Calculated properties

DFT-r2SCAN run on La2Zr3O9 (space group P-1, triclinic) finished: static relative permittivity = 26.9